Simulation summary

| compound | system | method | remark | result |
|---|---|---|---|---|
| CCHC(a) → CCC(a) + H(a) on the Al-terminated (110) face of Al₃Ta | - | rev-vdW-DF2 | this method missed its lab check | activation energy (E_a) relative to the adsorbed reactant state 1.34 eV |
| elementary step *Al(Me-amd)(CH₃) → *Al(Me-amd) + *CH₃ over Al/Ni-terminated NiAl(110) | Me-amd: N,N'-dimethylacetamidinate | rev-vdW-DF2 | this method missed its lab check | activation energy (E_a) relative to the adsorbed reactant state 0.86 eV |
| H-transfer step from adsorbed CH₃CH₂CH₂C to the Ir(211) surface, CH₃CH₂CH₂C* → CH₃CH₂CHC* + H* | - | RPBE//rev-vdW-DF2 | - | activation energy (E_a) relative to the adsorbed reactant state 0.54 eV |
| the reaction AlClI* → AlCl* + I* on Al/Sc-terminated Al3Sc(111) | - | r2SCAN+rVV10//rev-vdW-DF2 | the same calculation in rev-vdW-DF2 missed its lab check | activation energy (E_a) relative to the adsorbed reactant state 0.03 eV |
| the reaction Ta(N(CH3)2)2(NH2)* → Ta(N(CH3)2)2(NH)* + H* on N-terminated ε-TaN(10-11) | - | RPBE//rev-vdW-DF2 | - | activation energy (E_a) relative to the adsorbed reactant state 1.03 eV |
| decomposition of adsorbed CH₂OH to adsorbed CH₂ and adsorbed OH on the W(110) surface | - | r2SCAN+rVV10//rev-vdW-DF2 | the same calculation in rev-vdW-DF2 missed its lab check | activation energy (E_a) relative to the adsorbed reactant state 0.21 eV |
| the reaction RhO(CH2CHCHCH2)* → RhO* + CH2CHCHCH2* on Rh(211) | - | optB88-vdW//rev-vdW-DF2 | the same calculation in rev-vdW-DF2 missed its lab check | activation energy (E_a) relative to the adsorbed reactant state 0.31 eV |
| reaction Cu(hfac)* → Cu* + hfac* on Al-terminated θ-CuAl2(001) | hfac: hexafluoroacetylacetonate | rev-vdW-DF2 | this method missed its lab check; the surface itself rearranges; an earlier saddle may be higher | activation energy (E_a) relative to the adsorbed reactant state 0.31 eV |
| the reaction Ru(C6H6)(chd)* → Ru(cyclo[CH2CHCHCHCHCH])(C6H6)* + H* on Ru(0001) precovered with 7.5 H per nm² | 1.59 nm² cell, chd: 1,3-cyclohexadiene | r2SCAN+rVV10//rev-vdW-DF2 | the same calculation in rev-vdW-DF2 missed its lab check on clean surfaces' barriers | activation energy (E_a) relative to the adsorbed reactant state 1.36 eV; transition-state energy relative to that on the clean surface, both referenced to the gas phase 0.17 eV |
| H-transfer step from adsorbed SiH₂Cl₂ to the Mo(111) surface, SiH₂Cl₂* → SiHCl₂* + H* | - | r2SCAN+rVV10//rev-vdW-DF2 | the same calculation in rev-vdW-DF2 missed its lab check; it probably has a faster way to split | activation energy (E_a) relative to the adsorbed reactant state 0.07 eV; energy of the activated complex relative to the reactant in the gas phase -2.17 eV |
| MoOBr(ads) → MoBr(ads) + O(ads) on tetragonal MoSi₂(112) (Si termination, O precoverage 12.1 nm⁻²) | lateral cell area: 1.24 nm² | r2SCAN+rVV10//rev-vdW-DF2 | the same calculation in rev-vdW-DF2 missed its lab check on clean surfaces' barriers; the surface itself rearranges; the layer rearranges into a higher form than its reference, and a lower one may exist; the layer has a lower arrangement that the search missed; the barrier may be too high, as the path starts above the reactants' lowest state; may include a further rebuilding of the surface | activation energy (E_a) relative to the adsorbed reactant state 2.30 eV |
| CH₂NCH(a) → CH₂NC(a) + H(a) on NiSi(111)-Ni/Si | - | rev-vdW-DF2 | this method missed its lab check | activation energy (E_a) relative to the adsorbed reactant state 1.09 eV |
| SiCl₂I(ads) → SiClI(ads) + Cl(ads) on Si-terminated IrSi(011) (axes b < a < c) | - | optB88-vdW//rev-vdW-DF2 | the same calculation in rev-vdW-DF2 missed its lab check | activation energy (E_a) relative to the adsorbed reactant state 0.12 eV |
| splitting of surface-bound Rh(CH₃C(CH₂)CH₃)(CO)₂ into Rh(CO)₂ and CH₃C(CH₂)CH₃ adsorbates on the aluminum/rhodium-terminated (110) face of RhAl | - | optB88-vdW//rev-vdW-DF2 | the same calculation in rev-vdW-DF2 missed its lab check | activation energy (E_a) relative to the adsorbed reactant state 0.57 eV |
| the reaction Al(CH2CHCH2)(N(CH3)2)* → Al(CH2CHCH2)* + N(CH3)2* on Al/Co-terminated CoAl(110) | - | rev-vdW-DF2 | this method missed its lab check | activation energy (E_a) relative to the adsorbed reactant state 0.91 eV |
| scission of SiCl₂I* into SiClI* and Cl* on the (100) face of the δ phase of Ni₂Si terminated by Ni (axes b < a < c) | - | rev-vdW-DF2 | this method missed its lab check; a bond is so stretched that an adsorbate may be little more than its pieces | activation energy (E_a) relative to the adsorbed reactant state 0.32 eV |
| H-transfer step from adsorbed H₂O to the Ni(111) surface, H₂O* → OH* + H* | - | optB88-vdW//rev-vdW-DF2 | the same calculation in rev-vdW-DF2 missed its lab check | activation energy (E_a) relative to the adsorbed reactant state 0.95 eV; energy of the activated complex relative to the reactant in the gas phase 0.48 eV |
| CH₃CH₂CH₂CH₃(a) → CH₃CH₂CH₂CH₂(a) + H(a) on the Si-terminated (101̄2) face of NbSi₂ | - | r2SCAN+rVV10//rev-vdW-DF2 | the same calculation in rev-vdW-DF2 missed its lab check; the surface itself rearranges | activation energy (E_a) relative to the adsorbed reactant state 1.09 eV; energy of the activated complex relative to the reactant in the gas phase 0.69 eV |
| the reaction SiH2Cl2* → SiH2Cl* + Cl* on Si-terminated ZrSi2(021) (axes c < a < b) | - | RPBE//rev-vdW-DF2 | DFT didn't follow the whole path; the reactant is unbound in this method, so this means little | activation energy (E_a) relative to the adsorbed reactant state 0.29 eV |
| SiBr₂N(CH₃)₂* → N(CH₃)₂* + SiBr₂* on the Si-terminated C49-TiSi₂(021) surface (a < c < b) | - | optB88-vdW//rev-vdW-DF2 | the same calculation in rev-vdW-DF2 missed its lab check | activation energy (E_a) relative to the adsorbed reactant state 0.37 eV |
| the reaction CH3C(O)CHC(CH)O* → CH3C(O)CHC(C)O* + H* on Si-terminated CoSi2(111) | - | rev-vdW-DF2 | this method missed its lab check; the surface itself rearranges | activation energy (E_a) relative to the adsorbed reactant state 0.94 eV |
| reaction Pt(CH2)(CH3)2(Cp)* → Pt(CH3)2(Cp)* + CH2* on Si-terminated PtSi(011) (axes b < a < c) | - | rev-vdW-DF2 | this method missed its lab check | activation energy (E_a) relative to the adsorbed reactant state 1.11 eV |
| the reaction Mo(NH3)Cl4* → Mo(NH3)Cl3* + Cl* on Mo/N-terminated β-Mo2N(001) | - | r2SCAN+rVV10//rev-vdW-DF2 | the same calculation in rev-vdW-DF2 missed its lab check; may include the slab's own magnetism | activation energy (E_a) relative to the adsorbed reactant state 0.64 eV |
| I-transfer step from adsorbed SiI(CH₃)₂ to the Cu(111) surface, SiI(CH₃)₂* → Si(CH₃)₂* + I* | - | RPBE//rev-vdW-DF2 | an adsorbate has partly split; the top lies below the separated reactants or products | activation energy (E_a) relative to the adsorbed reactant state -0.01 eV |